DFT results

Within PET-OMAD-S (machine-learned potential), IrRh [P4/mmm] is found to have a G_VRH of 216.7 GPa, a Hill-averaged Young's modulus of 534.6 GPa, a Γ-point frequency of the computational cell's topmost phonon branch of 223.2 cm^-1, an enthalpy of mixing ΔH_mix with respect to pure Fm-3m iridium and Fm-3m rhodium of -11.38 meV/atom, a Poisson's ratio (Voigt–Reuss–Hill average) of 0.234 and a longitudinal wave speed cL in a polycrystal of 5.917 km/s.

V3Co [Pm-3n] (on the lattice of V3Rh) was studied in DFT (PBEsol), where its ⟨dNN⟩ equals 2.429 Å and its mean bond length between the Co site and its 12 nearest neighbours equals 2.638 Å.